Task: estimate the MACE-MPA-0 (machine-learned potential) result for SrAs<sub>2</sub>O<sub>6</sub> in #193.
Answer: volume 13 Å³ per atom